First-principles data

crystal; space group; method; ΔHf [eV atom⁻¹]
tetragonal Na2ZnSiSe4; I-42m; r2SCAN meta-GGA; -0.9